With DFT-r2SCAN, we obtain for Ti2CN in Imm2, no. 44 a theoretical band gap of 0.00 eV.
With DFT-PBE, we obtain for YIn3N4 in R-3m, no. 166 a theoretical band gap of 0.47 eV.
With PBEsol+U, we obtain for ScTiTaO6 in P42nm, no. 102 (with the lattice vectors of AlTiTaO6) a theoretical band gap of 2.80 eV.
With DFT-PBEsol, we obtain for Mg2NiCd2Zn in F222 a theoretical band gap of 0.00 eV.
Calculations on InGa2P3 in P3m1, no. 156 with DFT-r2SCAN yield a theoretical band gap of 1.48 eV.
With DFT-PBE, we obtain for Ta5W2C7 in R-3m, no. 166 ((0001)-plane biaxial strain: +0.75%) a theoretical band gap of 0.00 eV.
Calculations on lead metagermanate in Cm, no. 8 (-1% [100] uniaxial strain) with DFT (LDA) (remark: doubtful: the gap is so narrow that the bands may be crossed or inverted) yield a theoretical band gap of 0.06 eV. Measurements on PbGeO3 (phase not stated) find an optical gap of 3.94 eV (powder, nanostructure, flower-like microstructures of nanorods 100-300 nm wide, optical absorption edge).
Calculations on Sb2Te3 in Pnma with HSE06@PBE (remark: doubtful) yield a theoretical band gap of 0.65 eV. Measurements on Sb2Te3 (phase not stated) find a band gap of 0.3 eV (approximate value, p-type).
Calculations on TlIn2P3 in P3m1, no. 156 (+4.5% [1-100] uniaxial strain, lateral dimensions fixed) with DFT-PBE yield a theoretical band gap of 0.00 eV.
Calculations on Fe3Co3Ga2C in P4mm, no. 99 ((001)-plane biaxial strain: -0.5%) with DFT-PBE yield a theoretical band gap of 0.00 eV.
With DFT-PBEsol, we obtain for ordered Si0.5Ge0.5 in P3m1, no. 156 (at 2 gigapascals) a theoretical band gap of 0.33 eV. In the lab, Si0.5Ge0.5 (alloy, amorphous) shows an optical gap of 1.43 eV (film, hydrogenated a-Si,Ge:H, about 50 at.% Ge, magnetron sputtered, Tauc plot).
Calculations on Mg2TiGeO6 in R3, no. 146 ((0001)-plane biaxial strain: +0.5%) with DFT-PBEsol yield a theoretical band gap of 3.23 eV.
With DFT-PBE, we obtain for Ba2SrZr3O9 in P4/mmm, no. 123 a theoretical band gap of 3.17 eV.
With GW (G0W0 from PBE), we obtain for cristobalite-type aluminum orthophosphate in I-4, no. 82 a theoretical band gap of 8.73 eV. Experimentally, AlPO4 (phase not stated) has an optical gap of 8.1 eV.
Calculations on D019 Ti3Ga in P63/mmc, no. 194 ((0001)-plane biaxial strain: -1.5%) with r2SCANh yield a theoretical band gap of 0.00 eV.
Calculations on Li2TaNbO6 in R3, no. 146 with HSE06@PBE yield a theoretical band gap of 5.54 eV.